monoclinic Sb4S3Te3 (P2/m, monoclinic) | HSE06 (remark: doubtful: the k-points may have missed a band edge, or a crossing of bands) | theoretical min. direct gap 0.239 eV
InPO3 (R3m) | LDA | me* 0.17 mₑ
Ge3S4Se2, freestanding sheet | PBEsol (remark: doubtful) | VBM depth below vacuum 5.7 eV
orthorhombic CrGa4 (Immm, orthorhombic) | LDA (VWN) (remark: not the ground state) | net magnetization 0.4 Bohr magnetons per atom
rhombohedral InGaZnO4 (R3m, rhombohedral), +0.75% (0001) biaxial strain | PBE | volume 12 Å³/atom
orthorhombic Cr2MnPt3Ni2 (Cmmm, orthorhombic) | PBEsol (remark: not the ground state; doubtful) | D(E) averaged from about 0.2 eV below to about 0.2 eV above EF 1.246 states/eV per atom | largest local magnetic moment (spin contribution) 2.971 μB
orthorhombic EuCo5As3 (Cmcm, orthorhombic) | PBE+U | net magnetization 0.6 Bohr magnetons per atom
orthorhombic Ag3NbSe4 (Imm2, orthorhombic) | PBEsol | theoretical bandgap energy 0.0 eV
cubic Pt3Au (Pm-3m, cubic) | EAM (force field) | volume 16 Å³/atom
trigonal In2Ga2SSe3 (P3m1, trigonal), +4.5% (0001) biaxial strain | PBE+D3(BJ) | volume 28 Å³/atom
HgO (P3221), +1.5% uniaxial strain along [1-100], other dimensions held | HSE06@PBE | theoretical bandgap energy 2.2 eV; vs lab value: unstrained HgO (montroydite, Pnma): band gap = 1.9 eV
BiSbS3 (C2), +3.6% biaxial strain in the (100) plane, other dimensions held | PBE | reciprocal of the direction-averaged inverse hole effective mass 1.224 mₑ | total energy per atom referenced to zero strain 7.414 meV atom⁻¹ | average in-plane stress (σxx + σyy)/2 (tensile > 0) 1.173 GPa
orthorhombic GeSiCSn (Pmm2, orthorhombic), pressure: 4 GPa | r²SCAN | D(E) averaged from about 0.2 eV below to about 0.2 eV above EF 0.234 states/eV per atom | mean carrier speed at the Fermi energy 9.090 10⁵ m/s
hcp Mg (P6_3/mmc, hexagonal) | LDA | D(E) averaged from about 0.2 eV below to about 0.2 eV above EF 0.410 states/eV per atom | Drude ħω_p (rms average over x, y and z) 7.906 eV | ħω_p,ab 7.654 eV | Drude plasma energy ħω_p along the c axis 8.388 eV | ρ × λ (directional average) 9.321 10⁻¹⁶ Ω m² | resistivity–mean free path product in the basal plane 9.692 10⁻¹⁶ Ω m²
tetragonal ScAlN2 (P4/mmm, tetragonal), pressure: 9 GPa | PBE | ΔV/V -3.825 %
monoclinic Hg2ZnTe3 (C2, monoclinic) | HSE06 | theoretical bandgap energy 1.3 eV
V4SSeTe6, sheet | PBE+D3(BJ) (remark: doubtful) | work function Φ 4.9 eV
CdZrO3 (R3c), -1.5% uniaxial strain along [1-100] | PBEsol | average strain perpendicular to the loading direction 0.574 %
rhombohedral TiSi4C5 (R3m, rhombohedral), (11-20) in-plane biaxial strain of +2.4%, no out-of-plane cell relaxation | MACE-MPA-0 (machine-learned potential) | total energy per atom referenced to zero strain 17.40 meV atom⁻¹ | average in-plane stress (σxx + σyy)/2 (tensile > 0) 9.811 GPa
tetragonal CdZn4Se5 (I-4m2, tetragonal) | PBE | unit cell dimension a 4.112 Å | unit-cell edge length c 29.29 Å | volumetric mass density 5.157 g cm⁻³ | average nearest-neighbor distance 2.508 Å
HfZrTe2Se2, sheet, +1.6% biaxial strain in its plane | WC | work function Φ 4.9 eV
B3P2N (Cmc21) | GFN1-xTB (tight binding) (remark: without LO-TO splitting) | highest phonon wavenumber at q = 0 (without LO–TO splitting) 906 cm-1
tetragonal CoNiTaSi (P4mm, tetragonal) | LDA | D(E) averaged from about 0.2 eV below to about 0.2 eV above EF 0.672 states/eV per atom | mean carrier speed at the Fermi energy 2.484 10⁵ m/s
willemite-II Si3N4, -1.5% (110) biaxial strain | PBEsol | me* 0.58 mₑ; vs lab value: Si3N4 (amorphous): electron mass = 0.5 m_e (film, approximate value)
orthorhombic Ag2Se (Cmcm, orthorhombic), input structure: Cmcm, No. 63 | LDA | B0 36 GPa
orthorhombic TiCoSi (Pnma, orthorhombic) | PBEsol | D(E) averaged from about 0.4 eV below to about 0.4 eV above EF 0.766 states/eV per atom
cubic GeSi7 (P-43m, cubic), (001) in-plane biaxial strain of -3.6%, no out-of-plane cell relaxation | HSE06 | theoretical min. direct gap 0.846 eV
monoclinic LuGaAl2O6 (Cm, monoclinic) | rSCAN (remark: doubtful) | reciprocal of the direction-averaged inverse hole effective mass 3.315 mₑ
rhombohedral AlH3 (R-3c, rhombohedral), -1.6% (0001) biaxial strain | MACE-MPA-0 (machine-learned potential) (remark: without LO-TO splitting) | highest phonon wavenumber at q = 0 (without LO–TO splitting) 1949 cm-1
cubic Li6MgF8 (Fm-3m, cubic) | GLLB-SC (remark: doubtful) | reciprocal of the direction-averaged inverse hole effective mass 3.016 mₑ
orthorhombic Si3C2Ge (Imm2, orthorhombic), +1.6% uniaxial strain parallel to [100] | LDA | D(E) averaged from about 0.2 eV below to about 0.2 eV above EF 0.130 states/eV per atom
cubic NiPdSi (F-43m, cubic) | PET-OMat-S (machine-learned potential) | volume 14 Å³/atom